DFT results

## monoclinic CuP4 (space group #14)
r²SCAN+D3(BJ)-ATM results
calculated VBM–CBM gap: 0.0 eV

## dittmarite-type KH2MnPO5, (100) facet, film thickness 8.5 Å
mTASK results
remark: not the ground state; doubtful: the result may have an error that comes from the set-up or the analysis
calculated VBM–CBM gap: 4.6 eV

## PtSiS, (100)-oriented film, ~9 Å thick, outermost S replaced by O
MS-B86bl results
calculated VBM–CBM gap: 0.4 eV

## hexagonal ScPd2Ga (space group #194), (10-10) facet, film thickness 11.1 Å
HSE12s results
calculated VBM–CBM gap: 0.0 eV

## TiPdNiSn (space group F-43m)
HSE06 results
calculated VBM–CBM gap: 0.0 eV

## cubic PbNbF6 (space group #225), (001) facet, film thickness 8.8 Å
HSE06 results
remark: doubtful: a missing or small moment may come from starting with too little spin, or none
calculated VBM–CBM gap: 0.0 eV

## orthorhombic RbLiCdS2 (space group #22)
r2SCAN results
calculated VBM–CBM gap: 2.5 eV

## Ta2Ti3WMo10 (space group Pmmm)
HSE06 results
calculated VBM–CBM gap: 0.0 eV

## orthorhombic Ir2Sn (space group #62)
HSE06 results
calculated VBM–CBM gap: 0.0 eV

## Ba2CdZnO2S2 (space group P3m1), (11-20) surface, 8.2 Å film
HSE06 results
calculated VBM–CBM gap: 3.4 eV

## Ag2Cu2In (space group R-3m), (10-11) surface, 5.0 Å film
HSE06 results
calculated VBM–CBM gap: 0.0 eV

## tetragonal ZrO2 (space group #137)
HSE06 results
calculated VBM–CBM gap: 5.7 eV
measured: band gap = 5.78 eV (tetragonal, direct)

## trigonal CoPt2O6 (space group #162)
r2SCAN results
calculated VBM–CBM gap: 0.0 eV

## trigonal SrMg2As2 (space group #164)
LDA results
calculated VBM–CBM gap: 1.2 eV

## NbPdSi (space group Pnma), (010) surface, 7.5 Å film
HSE06 results
calculated VBM–CBM gap: 0.0 eV

## tetragonal Y3PdCu2 (space group #123)
PBEsol results
calculated VBM–CBM gap: 0.0 eV

## BaSrCo3O5 (space group Imm2)
OFR2 results
calculated VBM–CBM gap: 0.0 eV

## trigonal SnPt2Se6 (space group #162)
HSEsol results
calculated VBM–CBM gap: 1.3 eV

## hexagonal Mg4IrPdIn2 (space group #187), (11-20) facet, film thickness 11.5 Å
LDA results
calculated VBM–CBM gap: 0.0 eV

## orthorhombic WAs2 (space group #36)
HSE06 results
calculated VBM–CBM gap: 0.0 eV

## hexagonal PuCl3 (space group #176)
MS0 results
remark: doubtful
calculated VBM–CBM gap: 0.0 eV

## rhombohedral Cs3InF4 (space group #160)
LDA results
calculated VBM–CBM gap: 3.2 eV

## Ir3Rh, (111)-oriented film, ~9 Å thick, outermost Rh replaced by Co
HSE06 results
calculated VBM–CBM gap: 0.0 eV

## trigonal Cs2BiF6 (space group #164), (10-10) facet, film thickness 11.2 Å
LDA results
calculated VBM–CBM gap: 0.0 eV

## tetragonal CdSn4Se5 (space group #139), (001) facet, film thickness 14.7 Å
HSE06 results
calculated VBM–CBM gap: 0.0 eV

## SrAu2AgZn2 (space group P-3m1), (11-20) surface, 6.7 Å film
HSE06 results
calculated VBM–CBM gap: 0.0 eV

## La3Mn2N5 (space group Immm), (010) surface, 7.5 Å film
HSE06 results
remark: not the ground state
calculated VBM–CBM gap: 0.0 eV

## monoclinic CrSeI (space group #11), atomically thin sheet, 1L
LDA results
calculated VBM–CBM gap: 0.7 eV

## orthorhombic NaCaClBr2 (space group #63), (100) facet, film thickness 6.2 Å
r2SCAN results
calculated VBM–CBM gap: 4.4 eV

## cubic TiWMoAl (space group #216), (110) facet, film thickness 8.8 Å
PBEsol results
calculated VBM–CBM gap: 0.0 eV

## tetragonal Mg5Zn4 (space group #139), (100) facet, film thickness 4.4 Å
r²SCAN+D3(BJ)-ATM results
calculated VBM–CBM gap: 0.0 eV

## Ga3Al2N2Sb3 (space group Cm), (010) surface, 7.7 Å film
HSE06 results
calculated VBM–CBM gap: 1.6 eV